Simulation summary

We ran r²SCAN on KSi3As2P in Pbam and found that its total magnetic moment per atom is 0.00 μB/atom.
We ran r²SCAN on Ge11As9 in Pnnm and found that its total magnetic moment per atom is 0.00 μB/atom.
We ran r²SCAN+rVV10 on barium selenide (Ba19Se21) in C2/m and found that its total magnetic moment per atom is 0.00 μB/atom.
We ran r²SCAN on Mg3TeO6 (magnesium orthotellurate) in R3 and found that its total magnetic moment per atom is 0.00 μB/atom.
We ran r²SCAN+rVV10 on ordered ZnTe0.5Se0.5 in I-42d and found that its total magnetic moment per atom is 0.00 μB/atom.
When the Hf-Ir-Cu-Sn compound HfIrCuSn in F-43m is calculated with r²SCAN, the total magnetic moment per atom is 0.00 μB/atom.
We ran r²SCAN on titanium tin oxide (Ti2SnO6) in C2/c and found that its total magnetic moment per atom is 0.00 μB/atom.
When MnO2 (manganese(IV) oxide) in Pnnm is calculated with r²SCAN+U, the total magnetic moment per atom is 0.00 μB/atom.